titanium(III) sulfide (Ti2S3) (Cmc2_1, No. 36); DFT-r2SCAN; volume per atom 17.5 Å³/atom
BiPbSbTe4 (R-3m, No. 166); DFT-r2SCAN; density 7.06 g cm⁻³; energy above the lowest-energy combination of other phases 7 meV atom⁻¹; cohesive energy of the solid 2.67 eV per atom
MnWI5 (Cmme); r²SCAN+U+rVV10; E(lowest non-FM order) − E(FM) -110 meV per magnetic atom
scheelite-type ZnCaF4; r²SCAN0; calculated minimum direct band gap 9.03 eV; density 4.02 g cm⁻³; energy above the lowest-energy combination of other phases 15 meV atom⁻¹
AlCsTeS (Cc, No. 9); HSEsol; calculated minimum direct band gap 3.83 eV; density 3.71 g cm⁻³; energy above the lowest-energy combination of other phases 13 meV atom⁻¹
Ba3Y2Fe3O12 (R3); r²SCAN+U; volume per atom 13.6 Å³/atom
NaBeAsO4 (Pc); DFT-r2SCAN; total magnetic moment per atom 0.00 μB/atom
lanthanum monoxide (LaO) (R-3m, No. 166); DFT-PBE; total magnetic moment per atom 0.00 μB/atom
Rb2MnCrO4 (I-4); DFT-PBE; volume per atom 17.5 Å³/atom
BaSn2As2 (P-3m1); DFT-r2SCAN; density 5.46 g cm⁻³; energy above the lowest-energy combination of other phases 45 meV atom⁻¹; cohesive energy of the solid 3.45 eV per atom
RuV2O6 (P21); DFT-r2SCAN; formation enthalpy -2.16 eV per atom
PtCo4P (P3m1, No. 156); DFT-r2SCAN; volume per atom 11.7 Å³/atom
VNBr2 (C2/m, No. 12); HSE06+D3; maximum local magnetic moment 1.98 Bohr magnetons; spontaneous magnetization 0.00 T; E(lowest non-FM order) − E(FM) -76 meV per magnetic atom
USrBa2O6 (R-3, No. 148); DFT-r2SCAN; formation enthalpy -3.34 eV per atom [experiment: USrBa2O6 (perovskite type): formation enthalpy -3257.3 kJ/mol (298.15 K, solution calorimetry)]
MgNi4B2 (P42/mnm); a learned potential, on a structure that the potential relaxed and DFT didn't; volume of the MLFF-optimized structure without DFT optimization 10.10 Å³/atom; MLIP formation energy (MLIP-relaxed structure, no DFT relaxation) -0.209 eV per atom; MLP-predicted formation energy with respect to competing phases for a structure relaxed by the MLP only, without DFT 127 meV atom⁻¹
ZrTe3 (P21/m); rev-vdW-DF2; density 6.76 g cm⁻³; energy above the lowest-energy combination of other phases -28 meV atom⁻¹; DOS at EF 0.31 per eV per atom [experiment: density 6970 kg/m³]
HfLuS2 (P6_3/mmc, No. 194); DFT-PBE; bulk elastic modulus 119 GPa
Pt2La2GeSi5 (P4mm, No. 99); DFT-r2SCAN; total magnetic moment per atom 0.00 μB/atom
Na5AuSb2 (R-3m); DFT-r2SCAN; density 4.22 g cm⁻³; energy above the lowest-energy combination of other phases 8 meV atom⁻¹; cohesive energy of the solid 2.29 eV per atom
Ga3Ir3Nb3Li (Imm2, No. 44); DFT-r2SCAN; formation enthalpy -0.59 eV per atom
NiKAs (P4/nmm, No. 129); r²SCAN+rVV10; density 4.48 g cm⁻³; cohesive energy of the solid 3.34 eV per atom; DOS at EF 0.755 per eV per atom
CoCrAs (P-62m, No. 189); DFT-PBE; formation enthalpy -0.17 eV per atom
Fe3K2O6 (P-1, No. 2); r²SCAN+U; volume per atom 13.3 Å³/atom
Ag3SbS4 (R3c, No. 161); DFT-r2SCAN; volume per atom 23.3 Å³/atom
Bi2PtK2 (Cmcm, No. 63); r²SCANh; calculated energy gap 0.45 eV
Ba2SiO3(CO3) (P1); DFT-HSE06; calculated minimum direct band gap 6.58 eV
Ca9Si3Sb2 (I-4m2); DFT-r2SCAN; calculated energy gap 0.95 eV
Mg7Fe4O18H10 (P-3m1, No. 164); r²SCAN+rVV10; formation enthalpy -1.94 eV per atom
beta1-ZnPd; DFT-r2SCAN; total magnetic moment per atom 0.00 μB/atom
Sc4Ce3O12 (R3, No. 146); DFT-r2SCAN; total magnetic moment per atom 0.00 μB/atom
U2Cs5S4ICl8 (Immm, No. 71); r²SCAN+rVV10 (remark: the magnetic order is undecided); maximum local magnetic moment 1.88 Bohr magnetons; spontaneous magnetization 0.07 T; E(lowest non-FM order) − E(FM) 0.0 meV per magnetic atom
PdIrF8 (P4212); DFT-PBE; total magnetic moment per atom 0.01 μB/atom